Calculated properties

Calculations on Cu3Ag/Rh(111) at −1% strain with RPBE with the computational hydrogen electrode yield an oxygen reduction overvoltage of 1.31 V and a hydrogen evolution reaction (HER) overpotential of 0.02 V.
With RPBE with the computational hydrogen electrode, we obtain for platinum (111) an oxygen reduction overvoltage of 0.524 V and a hydrogen evolution reaction (HER) overpotential of 0.17 V.
With RPBE with the computational hydrogen electrode, we obtain for iridium (111) an oxygen reduction overvoltage of 0.837 V and a hydrogen evolution reaction (HER) overpotential of 0.11 V.
Calculations on Pt–Cu–Pt(111) with RPBE with the computational hydrogen electrode yield an oxygen reduction overvoltage of 0.504 V and a hydrogen evolution reaction (HER) overpotential of 0.16 V.
With RPBE with the computational hydrogen electrode, we obtain for Au/Ir/Pd(111) (ε = −0.3%) an oxygen reduction overvoltage of 0.774 V.
Calculations on Pt–Rh–Pt(111) with RPBE with the computational hydrogen electrode yield an oxygen reduction overvoltage of 0.529 V and a hydrogen evolution reaction (HER) overpotential of 0.05 V.
With RPBE with the computational hydrogen electrode, we obtain for the Pt-terminated Pt/Pd bilayer supported on Ir(111) an oxygen reduction overvoltage of 0.388 V.
Calculations on Pd3Au on Pt/Ru(0001) with RPBE with the computational hydrogen electrode yield an oxygen reduction overvoltage of 0.456 V.
With RPBE with the computational hydrogen electrode, we obtain for the Au/Ag(111) slab with an applied strain of −1% an oxygen reduction overvoltage of 0.837 V.
Calculations on Rh/Ir(111) with RPBE with the computational hydrogen electrode yield an oxygen reduction overvoltage of 1.13 V.